First-principles data

Crystal	Symmetry	System	Method	Bader effective charge of an individual S atom at a distance of 2.5 Å from the defect center [e]	Average Bader charge of 2 S atoms 2.6 Å from the defect center [e]	Average Bader charge of 2 Mo atoms 2.6 Å from the defect center [e]	Mean Bader charge on the 2 S atoms in the lower-valued of 2 groups at 3.4 Å from the defect centre [e]	Bader charge on a single S atom at 3.4 Å from the defect centre, the higher of 2 distinct values there [e]	Average Bader charge of 2 Mo atoms 3.4 Å from the defect center [e]
2H-MoS2	P63/mmc	Cl on S's site next to Nb on Mo's site, 2H polytype, at the measured lattice, charge 0	DFT-r2SCAN	-0.70	-0.70	1.22	-0.69	-0.63	1.22